1. rhombohedral Sb [#166], neutral vacancy (V_Sb), 32-atom host supercell: PBE+D4 density of states within about 0.4 eV of the Fermi energy 0.335 states/eV per atom
2. CSi4 [C2/m]: RPBE density of states within about 0.4 eV of the Fermi energy 0.310 states/eV per atom
3. tetragonal LiTiO2 [#123], N substitutional on O (N_O) (next to 4 Li and 2 Ti), 1 out of 16: GGA-PBEsol density of states within about 0.4 eV of the Fermi energy 0.262 states/eV per atom
4. AuBe5-type ZrCu5, Ti substitutional on Zr (Ti_Zr), 1 out of 4: GGA-PBEsol density of states within about 0.4 eV of the Fermi energy 0.498 states/eV per atom
5. rhombohedral V6BiSb3 [#160]: DFT-LDA density of states within about 0.4 eV of the Fermi energy 0.863 states/eV per atom
6. rhombohedral GaBPAs [#160], S substitutional on As (S_As), 1 out of 7: GGA-PBEsol density of states within about 0.4 eV of the Fermi energy 0.192 states/eV per atom
7. trigonal ordered Ta0.5Nb0.5S1.5Se0.5 [#156]: optB88-vdW (remark: doubtful) density of states within about 0.4 eV of the Fermi energy 0.665 states/eV per atom
8. CuNiRh4S8 [F-43m]: DFT-LDA (remark: doubtful: the average over energy may be far from the value at the Fermi level itself, and can even change the other way) density of states within about 0.4 eV of the Fermi energy 0.605 states/eV per atom
9. orthorhombic Zr2CN [#47], neutral N interstitial (N_i), biaxial ε∥ = +3% in (100) ({110} in cubic indices), 32 atoms/cell: GGA-PBE density of states within about 0.4 eV of the Fermi energy 0.269 states/eV per atom
10. tetragonal Fe2Co2PtNi [#99], neutral vacancy on the Ni sublattice (V_Ni), 24-atom host supercell: GGA-PBE density of states within about 0.4 eV of the Fermi energy 0.844 states/eV per atom, spin polarisation near the Fermi level -53.55 %, total magnetization of the cell 39.78 μB, largest on-site spin moment 2.872 μB
11. trigonal MoSi4C5 [#156]: GFN1-xTB (tight binding) density of states within about 0.4 eV of the Fermi energy 0.342 states/eV per atom
12. monoclinic La3Al11 [#12], neutral vacancy on the La sublattice (V_La) (site 2 of 2), 28-atom host supercell: r²SCAN density of states within about 0.4 eV of the Fermi energy 0.342 states/eV per atom